Simulation summary

DFT-PBEsol gives a neutral missing Pt atom (Va_{Pt}) (site 3 of 4) in intermetallic V2Pt9Au (space group No. 123) (24-atom cell) a N(E) within ~0.4 eV of E_F of 0.993 states/eV per atom, a spin polarisation in the vicinity of the Fermi level of 13.50 % and a largest on-site spin moment of 0.607 μ_B.
DFT-PBEsol gives B substituting for Ga (next to 3 N) in GaAlNAs (space group Cm) (1 in 9) a N(E) within ~0.4 eV of E_F of 0.057 states/eV per atom.
r2SCAN+D3(BJ) gives a N substitutional on S (N_{S}) (site 6 of 8) in Mo2VReS8 (molybdenum vanadium rhenium sulfide) (space group No. 8) (1 in 16) a N(E) within ~0.4 eV of E_F of 0.283 states/eV per atom.
r2SCAN+rVV10 gives intermetallic CaCuSn (space group No. 129) a N(E) within ~0.4 eV of E_F of 0.451 states/eV per atom.
r2SCAN-L gives a Sn substitutional on P (Sn_{P}) (site 2 of 2) in ordered InP0.6As0.4 (space group No. 12) (1 in 9) a N(E) within ~0.4 eV of E_F of 0.455 states/eV per atom.
DFT-PBEsol predicts that W2CrPdN (tungsten chromium palladium nitride) (space group No. 123) has a N(E) within ~0.4 eV of E_F of 0.893 states/eV per atom.
mTASK gives a Sb substitutional on Ru (Sb_{Ru}) in orthorhombic B2Ru (25% Sb) a N(E) within ~0.4 eV of E_F of 0.276 states/eV per atom.
DFT-HSE06 predicts that a Pt substitutional on Pd (Pt_{Pd}) (site 1 of 3) in intermetallic Ca6Pd5 (space group No. 12) (1 in 15) has a N(E) within ~0.4 eV of E_F of 0.328 states/eV per atom.
r2SCAN+rVV10 gives an Al substitutional on Ga (Al_{Ga}) in intermetallic TaPd9Ga2 (space group No. 123) (1 in 8) a N(E) within ~0.4 eV of E_F of 0.425 states/eV per atom.
DFT-HSE06 gives Al substituting for Ga in SrGaSi (space group P-6m2) (1 in 8) a N(E) within ~0.4 eV of E_F of 0.306 states/eV per atom.
DFT-PBEsol predicts that Ba2TiRuO6 (barium titanium ruthenium oxide) (space group No. 65) (remark: doubtful: it relaxed to a cell whose proportions differ from the given one's by over 8%) has a N(E) within ~0.4 eV of E_F of 0.357 states/eV per atom and a largest on-site spin moment of 0.000 μ_B.
AM05 predicts that AsIn3N2 (space group No. 156) has a N(E) within ~0.4 eV of E_F of 0.145 states/eV per atom.
BEEF-vdW gives a Cr substitutional on Si (Cr_{Si}) (site 1 of 2) in Pt2Si (platinum silicide) (space group No. 189) (16.7% Cr) (remark: doubtful: it relaxed to a cell whose proportions differ from the given one's by over 8%) a N(E) within ~0.4 eV of E_F of 0.508 states/eV per atom, a spin polarisation in the vicinity of the Fermi level of 42.52 %, a total spin magnetic moment of the cell of 2.944 μ_B and a largest on-site spin moment of 2.830 μ_B.
HISS gives Sr2CaPd3Sb4 (strontium calcium palladium antimonide) (space group No. 21) a N(E) within ~0.4 eV of E_F of 0.347 states/eV per atom.
DFT-PBEsol predicts that intermetallic GdTi2Ir2 (space group No. 69) has a N(E) within ~0.4 eV of E_F of 1.004 states/eV per atom, a spin polarisation in the vicinity of the Fermi level of -13.17 %, a G_Hill of 35.50 GPa, a Hill Young's modulus E_H of 98.94 GPa, a largest on-site spin moment of 7.091 μ_B and a polycrystalline Poisson's ratio ν (Hill average) of 0.393.
r2SCAN+SOC predicts that a neutral missing Au atom (v_{Au}) (site 3 of 3) in ordered LaAu2In0.5Ga1.5 (space group No. 115) (30-atom cell) has a N(E) within ~0.4 eV of E_F of 0.518 states/eV per atom.
r2SCAN-L predicts that a neutral Zr vacancy (site 1 of 2) in MgZr3Pd12 (space group P4/mmm) (32-atom cell) has a N(E) within ~0.4 eV of E_F of 0.709 states/eV per atom.
DFT (LDA) predicts that Zr substituting for Mo in α-MoB2 (space group P6/mmm) (1 in 18) has a N(E) within ~0.4 eV of E_F of 0.479 states/eV per atom.
DFT-r2SCAN predicts that an Al substitutional on Si (Al_{Si}) (site 2 of 4) in TiNi3Si8 (titanium nickel silicide) (space group No. 12) (1 in 24) has a N(E) within ~0.4 eV of E_F of 0.325 states/eV per atom.
DFT-r2SCAN predicts that a Zn substitutional on Al (Zn_{Al}) in intermetallic Ir3RhAl4 (space group No. 139) (1 in 16) has a N(E) within ~0.4 eV of E_F of 0.216 states/eV per atom.
r2SCAN+D3(BJ) gives a H substitutional on O (H_{O}) in corundum-type O3V2 (1 in 24) a N(E) within ~0.4 eV of E_F of 0.443 states/eV per atom, a spin polarisation in the vicinity of the Fermi level of 99.11 %, a total spin magnetic moment of the cell of 33 μ_B and a largest on-site spin moment of 1.766 μ_B.
r2SCAN+rVV10 predicts that La2IrNi4Sb3 (lanthanum iridium nickel antimonide) (space group No. 115) has a N(E) within ~0.4 eV of E_F of 0.861 states/eV per atom.
HSEsol gives intermetallic La2AgZn3Ga4 (space group No. 115) a N(E) within ~0.4 eV of E_F of 0.291 states/eV per atom.
DFT-r2SCAN predicts that a neutral Co-on-Ni antisite in Ti2CoNiSi2 (space group Pmc21) (24-atom cell) (remark: doubtful: the average over energy may be far from the value at the Fermi level itself, and can even change the other way) has a N(E) within ~0.4 eV of E_F of 0.691 states/eV per atom.
DFT-PBEsol gives Cu substituting for Au in Au12Ge (space group Im-3) (8.33% Cu) a N(E) within ~0.4 eV of E_F of 0.333 states/eV per atom.
DFT-PBEsol gives a neutral Si interstitial (Si_{i}) in AsC2SiTi4 (space group No. 187) (32-atom cell) a N(E) within ~0.4 eV of E_F of 0.467 states/eV per atom.
DFT (LDA) gives a substitutional Sr atom (Sr_{Ti}) in α-Ti (space group No. 194) (5.56% Sr) a N(E) within ~0.4 eV of E_F of 1.377 states/eV per atom.
DFT-r2SCAN predicts that Pb substituting for Ge (site 2 of 2) in La8SiGe5 (space group I-4) (1 in 10) has a N(E) within ~0.4 eV of E_F of 0.391 states/eV per atom.
BLYP gives Ti3Co5B2 (space group P4/mbm) a N(E) within ~0.4 eV of E_F of 0.735 states/eV per atom.
DFT-PBEsol gives intermetallic TiTa2NbCo8 (space group No. 8) (remark: doubtful: it relaxed to a cell whose proportions differ from the given one's by over 8%) a N(E) within ~0.4 eV of E_F of 1.413 states/eV per atom, a spin polarisation in the vicinity of the Fermi level of -7.47 % and a largest on-site spin moment of 0.276 μ_B.
DFT-HSE06 gives a neutral missing Sc atom (v_{Sc}) in LaSc2O4 (lanthanum scandium oxide) (space group No. 227) (56-atom cell) a N(E) within ~0.4 eV of E_F of 0.258 states/eV per atom.
DFT-r2SCAN gives a neutral Hf-on-In antisite defect (Hf_{In}) in intermetallic HfNbIn (space group No. 107) (27-atom cell) a N(E) within ~0.4 eV of E_F of 0.888 states/eV per atom.